Calculations on N substituting for C in ZrTaC2 in R-3m (1 in 14) with PBEsol yield a substitution energy of -1.64 eV.
Calculations on O substituting for N (site 1 of 2) in beta-Si₃N₄ in P6₃/m, #176 (1 in 24) with PBE+D4 (remark: doubtful: it includes the strain energy of another functional's geometry) yield a substitution energy of 1.25 eV.
Calculations on Ge substituting for Al in GaAlPAs in R3m (1 in 7) with rSCAN (remark: doubtful: it includes the strain energy of another functional's geometry) yield a substitution energy of 2.32 eV.
Calculations on Ga substituting for Si in Hf2Zr2Si4Se3S in Cm (1 in 16) with r2SCAN+rVV10 (remark: doubtful: it includes the strain energy of another functional's geometry) yield a substitution energy of 0.71 eV.
Calculations on La substituting for Pt in HfPtSe4 in P-3m1 (1 in 4) with PBE+D3(BJ) yield a substitution energy of -1.89 eV.
With PBEsol, we obtain for Mg substituting for Li in tetragonal γ-AlLiO₂ (1 in 8) a substitution energy of 1.82 eV.
With PET-OMat-S (machine-learned potential), we obtain for I substituting for S in a sheet of InS (1 in 18) a substitution energy of 0.58 eV.
With PBE, we obtain for Pb substituting for Sb in pyrargyrite Ag3SbS3 in R3c (1 in 4) (remark: doubtful: it includes the strain energy of another functional's geometry) a substitution energy of 0.03 eV.
Calculations on Nb substituting for Hf in ZrHfS₃Te in P3m1, #156 (1 in 4) with PBE+D3(BJ) yield a substitution energy of 2.26 eV.
With PBEsol, we obtain for a substitutional Pb impurity in rhombohedral Sb in R-3m, #166 (1 in 32) a substitution energy of 0.15 eV.
Calculations on Ni substituting for Pt (site 4 of 4) in Pt₄TiZr₃Si₄ in Pm, #6 (1 in 8) with SevenNet-0 (machine-learned potential) yield a substitution energy of 0.62 eV.
Calculations on B substituting for C in PdNa₂C₂ in P-3m1, #164 (1 in 12) with SevenNet-0 (machine-learned potential) yield a substitution energy of 0.93 eV.
Calculations on Nb substituting for Ti in ordered Hf₀.₅Ti₀.₅O₂ in I-4m2, #119 (under -1.6% of biaxial strain in the (001) plane, 1 in 5) with PBEsol yield a substitution energy of 1.36 eV.
Calculations on Sn substituting for B in B₂S₂Te in I4₁md, #109 (1 in 12) with PBE yield a substitution energy of 1.35 eV.
With PET-OMat-S (machine-learned potential), we obtain for Bi substituting for Si (site 4 of 4) in ordered Sn₀.₁Si₀.₄Ge₀.₅ in Cm, #8 (1 in 12) a substitution energy of 0.94 eV.
With PBE, we obtain for As substituting for O (site 2 of 3) in ordered Zr₀.₂₅Ti₀.₇₅O₂ in C222, #21 (1 in 24) a substitution energy of 7.08 eV.
Calculations on Se substituting for S in Sn2STe in R-3m (1 in 7) with PET-OMAD-S (machine-learned potential) yield a substitution energy of 0.00 eV.
With PET-MAD-S 1.6 (machine-learned potential), we obtain for Cd substituting for Al in Ga2AlN2As in P3m1 (1 in 4) a substitution energy of 2.38 eV.
Calculations on C substituting for N (site 1 of 4) in α-Ge₃N₄ (1 in 16) with PBE (remark: doubtful: it includes the strain energy of another functional's geometry) yield a substitution energy of 2.46 eV.
With MACE-MPA-0 (machine-learned potential), we obtain for Sb substituting for Ti in tetragonal TiZn₂O₄ (1 in 4) a substitution energy of 5.14 eV.
Calculations on Sc substituting for Ti (next to 10 Pd and 4 Ti) in Pd₅Ti₃ in P4/mmm, #123 (1 in 12) with PBEsol yield a substitution energy of -0.37 eV.
Calculations on O substituting for N in c-BN (1 in 27) with SevenNet-l3i5 (machine-learned potential) yield a substitution energy of -1.18 eV.
Calculations on Zn substituting for In in ordered In₀.₂₅Ga₀.₇₅Te in P3m1, #156 (1 in 4) with MACE-MPA-0 (machine-learned potential) (remark: doubtful: it includes the strain energy of another functional's geometry) yield a substitution energy of 0.19 eV.
Calculations on Hg substituting for Al in GaAlInP3 in P3m1 (1 in 4) with PBEsol yield a substitution energy of 2.03 eV.